Computed values

We ran r2SCAN on a near-interface indium vacancy in the Al2O3/As-terminated In0.5Ga0.5As(001) stack (2.3 Å into In0.5Ga0.5As from interface 2, lower As-terminated (001) In0.5Ga0.5As against Al2O3, site bonded to 4 As) (remark: one site in one model; one charge is only metastable; the defect moves or rebonds away from this site; includes a wider rearrangement of the stack; the same calculation in HSE06 missed its lab check) and found that its +1/-2 trap level above the In0.5Ga0.5As valence band edge is 0.58 eV and its -1/-2 trap level above the In0.5Ga0.5As valence band edge is 0.47 eV.